aqueous-phase attack of the H2PO4⁻ ion that cleaves the Si–N bond of Si(NH2)(OH)2-NH2 (a cluster representing silicon nitride), plus 3 explicit H2O, etchant conc. 1 M, proceeding associatively | B3LYP-D4/C-PCM (remark: this method missed its lab check; ωB97M-V's Si-N barriers are far below those from measured etch rates) | Gibbs energy change at 25 °C on going from the structure at the foot of the ωB97M-V barrier to the one at its top 22.8 kJ mol⁻¹
substitutional Ru at the Si site 0.7 Å below the Si/Ti-terminated TiSi(210) surface, cell axes ordered b < c < a | rev-vdW-DF2 (remark: this method missed its lab check on pure metals) | reaction energy ΔE for host + Ru(s) → Ru-substituted host + Si(s) 1.29 eV | solute segregation energy (zero at the corresponding site 5.0 Å deep, negative where this site is more stable) -0.23 eV
ordered Ga0.25Al0.75P in No. 215, substitutional manganese on the aluminum site, alloy with ordered site occupancies | r²SCAN with HSE06 band edges (remark: this method missed its lab check) | most positive stable charge state 1 e | minimum stable charge state -1 e
alpha-cristobalite SiO2 (101) surface carrying 4.9 × 10¹⁴ single silanols/cm², band of the antisymmetric C-H stretch of CH3 bonded to Ga (4 modes per cell) at the reacting site after the step Hf-O-H* + GaMe3 → Hf-O-GaMe2* + CH4 (earlier: HfCl4 binds at O-H and loses Cl as HCl, then H2O replaces the grafted group's Cl with OH, releasing HCl (three times)), 1.6 nm² per periodic cell | rev-vdW-DF2 (remark: not checked against measurements; the product may have lower forms) | IR intensity per cell from the dynamic dipole normal to the surface 9.3 km/mol
H solute at the fcc Ir Σ3 (111)[1-10] STGB (coherent twin), with 1.3 solute atoms per square nanometre | r2SCAN (remark: this method missed its lab check; the solute's site lies off the boundary plane) | segregation energy at the most stable site, relative to the most stable site in bulk Ir (negative = bound) -0.01 eV
OH⁻-mediated Si–O bond scission in the SiO2 model cluster SiF3-OSiH3 in water, plus 2 explicit H2O, etchant conc. 1 M, proceeding associatively | DLPNO-CCSD(T)/CBS//B3LYP-D4 plus ωB97M-V/SMD solvation (remark: this method missed its lab check) | reactant-complex free energy at 25 °C, referenced to the free reactants 32.5 kJ mol⁻¹ | ΔG of the first intermediate (adduct) vs. separated reactants at 25 °C -84.4 kJ mol⁻¹ | Gibbs free energy of TS2 (Si–O bond formation) relative to the separated reactants at 25 °C -49.8 kJ mol⁻¹ | relative Gibbs energy of the adduct INT2 (25 °C, separated reactants as zero) -48.1 kJ mol⁻¹ | ΔG(separated reactants → TS3, 25 °C) for Si–O cleavage coupled with 2 H transfers 1.0 kJ mol⁻¹ | ΔG(separated reactants → product complex) at 25 °C -81.9 kJ mol⁻¹
IrO2 in No. 136, iron diffusing by the vacancy mechanism, on the Ir sublattice, in a pair with one Ir vacancy | PBEsol on r²SCAN geometries (remark: not checked against measurements; a saddle isn't fully relaxed; a lower path may be missing; activation energies built on it missed their lab check) | E_m (3D) 3.95 eV | energy of the highest solute–vacancy exchange transition state above the lowest-energy solute–vacancy pair 2.19 eV
diamond cubic Si in Fd-3m, Au on Si's site next to interstitial Li, charge 0, spin 1, about C3v symmetry, nucleus: Si with 4 Si at 2.33 to 2.36 Å, 3.8 Å from the atom with the most spin, mean of 3 alike | r²SCAN on HSE06 geometries (remark: the ground state is unsure) | spin density integrated over the atom's Voronoi cell 0.025 electrons
non-crystalline In-Ga oxide of metal composition In:Ga = 1:2, In atom (bonded to 5 O; 3.69 Å from the defect) at interstitial H (charge +1; as a hydroxyl; nearest metals Ga at 2.4 Å, Ga at 2.5 Å, In at 3.0 Å, Ga at 3.2 Å and Ga at 3.3 Å) | LAK on r²SCAN geometries (remark: such values missed their lab check, which had only other elements; a learned potential made the glass; includes a lasting rearrangement of the glass) | C_Q (e²qQ/h) of ¹¹⁵In -204 MHz
Rh at the Cu(111)/TiN(111) coincidence interface with N-terminated TiN, one impurity atom per 0.66 nm², near-coincidence match of 4:3 surface cells, in-plane rotation 30°, misfit accommodated by straining TiN -2.4% and -2.4% | r2SCAN (remark: not checked against measurements; an idealized interface, with no sites tried inside the TiN) | minimum segregation energy over all sites, relative to a substitutional site in bulk Cu (negative if bound) 0.02 eV
elementary step SiH2Cl2* → SiH2Cl* + Cl* on the Si termination of Mo3Si(110) at 5.9 nm⁻² I precoverage, slab cell with a surface area of 1.35 nm² | optB88-vdW//rev-vdW-DF2 (remark: the same calculation in rev-vdW-DF2 missed its lab check on clean surfaces' barriers; the saddle has no imaginary mode on a rigid slab; the layer rearranges into a higher form than its reference, and a lower one may exist; DFT didn't follow the whole path) | activation barrier for the back reaction starting from separately adsorbed products 0.52 eV
XeF2 adsorbed on fluorinated anatase TiO2(101), with 5.2 terminal F and 5.2 bridging F per nm², 0.86 intact molecules per nm² | rev-vdW-DF2//r²SCAN+rVV10 (remark: not checked against measurements) | E_ad (negative values indicate attraction to the surface) -0.24 eV
diamond(100)-(2×1), with one H on each dimer atom, etch step (*C)2(*CH)CH + H2O(g) → (*C)2(*CH)C(OH) + H2(g) (H2O replacing H), 1.01 nm² cell | r²SCAN+rVV10 | C-O distance at the transition state (a bond that the reaction forms) 2.56 Å | H-H distance at the transition state (a bond that the reaction forms) 1.33 Å | oxygen–hydrogen separation in the transition state for the bond that breaks 1.02 angstrom | carbon–hydrogen separation in the transition state for the bond that breaks 3.45 angstrom
hexagonal La2O3 in P-3m1, N on O's site, net spin 2 μB at charge +3 and 1 μB at charge +2 | DD-r²SCAN (remark: one charge is never the lowest (negative U); such values missed their lab check) | photoluminescence linewidth at 0 K for recombination of a conduction-band electron with the defect in charge state +3 0.48 eV
the reaction Mo(N(CH3)2)4* + O* → Mo(CH3NCH2)(N(CH3)2)3* + OH* on Mo(321) precovered with 10.8 O per nm², 1.67 nm² cell | r²SCAN+rVV10//rev-vdW-DF2 (remark: the same calculation in rev-vdW-DF2 missed its lab check on clean surfaces' barriers; the layer rearranges into a higher form than its reference, and a lower one may exist; the clean surface's cell may differ in width) | change in apparent activation energy relative to the clean surface, both measured from the gas phase 2.16 eV
a free-standing (011) film of 4 cation layers cut from polar orthorhombic (Pca21) HfO2, polar axis c, with 1 × (OH⁻ added on the positive face and H⁺ added on the negative face) per 37 Å² cell | r²SCAN+rVV10 (remark: not checked against measurements; the bare film is only metastable; sensitive to the arrangement of H) | IP − IP_bare (each from the bulk valence band edge and averaged over both faces) 0.15 eV
F-transfer step from adsorbed PtF4 to the Pt(111) surface, PtF4* → PtF3* + F* | r²SCAN+rVV10//rev-vdW-DF2 (remark: this method puts whole depositions too far uphill) | reaction energy for separately adsorbed reactants and products 0.02 eV
reaction Ta(NH3)Cp2* → Ta(NH3)(Cp)* + (Cp)* on N-terminated ε-TaN(10-11) | optB88-vdW//rev-vdW-DF2 (remark: this method puts whole depositions too far uphill) | reaction energy for separately adsorbed reactants and products -0.77 eV
clean Ru(0001) surface, band of the skeletal bend at CH2 bonded to C and two Ru (mixed with the symmetric Ru-C stretch of CH2 bonded to C and two Ru; one mode per cell) at the reacting site after the step Et* → CH2=CH2* + H* (earlier: Et is adsorbed alone), 1.0 nm² per periodic cell | PBEsol (remark: such values missed their lab check in r2SCAN+rVV10; the product may have lower forms) | band position (harmonic approximation) 475 cm-1
ordered Mg0.75Cd0.25Te in No. 215, substitutional tungsten on the cadmium site, alloy with ordered site occupancies | r²SCAN+rVV10 with HSE06 band edges | zero-phonon energy for electron capture at a centre of charge +2 1.76 eV | structural relaxation energy after a defect of charge +2 captures an electron 0.35 eV | average phonon energy for electron capture in charge state +2 22 meV | lower bound on the electron–phonon coupling strength (Huang–Rhys S) for electron capture at defect charge +2 15.7 | classical barrier for electron capture by multiphonon emission at a center of charge +2 1.43 eV | photoluminescence linewidth at 300 K for recombination of a conduction-band electron with the defect in charge state +2 0.33 eV
SiO2 on Si(001) (model 3), Si dangling bond (backed by three Si, a centre of the Pb family) near the interface, 0.9 Å into the Si from interface 1, total charge 0, reaction: Si-H + H2O → Si-OH + H2 | RPBE (remark: one path at one site in one model; the reactants have a lower arrangement; not checked against measurements) | initial-state energy relative to the isolated neutral passivated site and gas-phase H2O 0.74 eV
Pca2₁ Hf0.5Zr0.5O2 with Y on 6.25% and Ta on 6.25% of the cation sites, (001) film, +2% biaxial strain, Hf14Zr14Y2Ta2O64 SQS cell, homogeneous polarization switching with polar and spacer layers interchanged | r²SCAN+rVV10 | transition-state cell volume normalised by the number of cation sites 34.88 Å^3 | computed E_gap (at the transition state) 4.28 eV
HfC in No. 225, calcium diffusing by the vacancy mechanism, Hf-substitutional, in a pair with V_Hf, rich limits at Δμ_i = 0 or zero vacancy formation energy, whichever is reached first, without other compounds | RPBE on r²SCAN geometries (remark: the same calculation in r2SCAN missed its lab check; an upper bound; a lower path may be missing; diffusion in real samples may be far faster) | activation energy of diffusion with equilibrium vacancies, Hf-rich 10.78 eV | activation energy of diffusion with equilibrium vacancies, C-rich 9.66 eV
C vacancy near the interface of Al2O3 on the (0001) face of 4H-SiC, 4.0 Å deep in 4H-SiC from interface 1, Al2O3 on the (0001) Si face, 4-fold Si-coordinated site | HSE06 (remark: one site in one model; this method missed its lab check) | Fermi contact coupling of 29Si at the atom carrying the most spin, charge state +1 -202.9 MHz
O_i in a-In-Ga-Zn-O (In:Ga:Zn = 1:1:2), site hosting a peroxide anion at net defect charge 0, cation–O distances 1.93 Å (Ga) and 2.04 Å (Zn) for one atom, 1.89 Å (Ga) and 1.97 Å (Zn) for the other | r2SCAN (remark: a learned potential made the glass; not checked against measurements, and a related check on crystals missed; a single hole may be bound too weakly; one site in one model; includes a lasting rearrangement of the glass; the holes would rather be in the valence band) | effective U of the defect 0.63 eV
amorphous In-Ga-Zn oxide (In:Ga:Zn = 1:1:4), Zn atom (bonded to 6 O; to 5 O without the defect; 2.76 Å from the defect) at interstitial H (charge -1; as a hydroxyl; nearest metals Zn at 2.5 Å, Zn at 2.7 Å, Zn at 2.8 Å, Zn at 2.8 Å and Ga at 3.0 Å) | LAK on r²SCAN geometries (remark: such values missed their lab check; a learned potential made the glass; metals trap two of the electrons, and in HSE06 such forms are almost never as stable as charge +1) | ⁶⁷Zn quadrupolar coupling constant C_Q 22.4 MHz
fluorinated rutile SnO2(110) slab with 9.3 surface F per nm², reaction Sn(NH3)* + 4 F* → Sn vacancy + SnF4(NH3)(g) at a top Sn atom (originally bonded to 5 O and 1 F), 1.29 nm² slab cell | ωB97M-V//r²SCAN+rVV10 (remark: not checked against measurements; a state may be metastable; sensitive to the slab's thickness) | energy to desorb the etch product 5.72 eV
monoclinic ZrO2, defect pair of substitutional nitrogen on the oxygen site and substitutional gallium on the zirconium site, charge +3, spin 1/2, on the O site with 3 Zr at a mean 2.09 Å, about C1 symmetry, nucleus: O with 1 N at 1.29 Å and 2 Zr at 2.18 to 2.43 Å, 1.29 Å from the atom with the most spin | PBEsol on HSE06 geometries | isotropic ¹⁷O HFCC -9.87 MHz | uniaxial hyperfine constant b of the oxygen-17 nucleus (A∥ = a + 2b) -40.3 MHz | nuclear quadrupole coupling constant of ¹⁷O -10.9 MHz | spin density integrated over the atom's Voronoi cell 0.241 electrons
V_As defect in the vicinity of the interface between Al2O3 and the Ga-terminated (001) surface of GaAs, interface 1, upper (001) surface of GaAs, cation-terminated, adjoining Al2O3: site 1.7 Å within GaAs, bonded to 4 Ga | r2SCAN (remark: one site in one model; a metastable level in HSE06; the defect moves or rebonds away from this site; includes a wider rearrangement of the stack; not converged with the cell's size; the same calculation in HSE06 missed its lab check) | defect transition level (0/-1) above E_V of GaAs 0.66 eV
HF2⁻-mediated Al–N bond scission in the AlN model cluster AlCl2(H2O)-NHAl(OH)2(H2O) in water, 3 extra explicit H2O, [etchant] = 1 M, incoming ligand coordinates to the metal first | ωB97M-V/SMD//B3LYP-D4 (remark: this method missed its lab check; the metal has fewer neighbors than in many solids, so may react far more easily than its film; the metal may hold too few waters; ωB97M-V's barriers on metals are below measured ones; forms with a further bridge, which can be much lower, were left out) | gas-phase electronic energy component of the Gibbs free energy of activation at 25 °C 72.0 kJ mol⁻¹ | continuum solvation correction ΔΔG_solv to the free-energy barrier at 25 °C -28.7 kJ mol⁻¹ | zero-point energy contribution to the Gibbs free energy of activation at 25 °C -2.0 kJ mol⁻¹ | thermal enthalpy term in the activation free energy at 25 °C -0.9 kJ mol⁻¹ | entropy correction (-TΔS) to the Gibbs activation energy at 25 °C 3.3 kJ mol⁻¹
LaF3 (0001), ligand transfer F* + SOCl2 → Cl* + SOFCl, which hands Cl to a top La atom (originally bonded to 9 F), 1.33 nm² slab cell | r²SCAN+rVV10 (remark: not checked against measurements) | initial-state adsorption energy E_ads (negative values indicate binding) -0.76 eV | E_rxn, isolated reactants to isolated products -0.21 eV | reaction energy from the separated reactants to the adsorbed products, before desorption -0.70 eV | reaction energy of the product desorption step 0.50 eV
TiB2 in P6/mmm, dissolved Pt, rich limits set by the pure elements or spontaneous vacancies, ignoring other compounds | optB86b-vdW on r²SCAN geometries (remark: the same calculation in r2SCAN missed its lab check; may not be converged with the cell's size; this route is in doubt) | activation energy for Ti-vacancy-mediated diffusion at equilibrium under Ti-rich conditions, referenced to the most stable site 11.81 eV | activation energy for Ti-vacancy-mediated diffusion at equilibrium under B-rich conditions, referenced to the most stable site 6.57 eV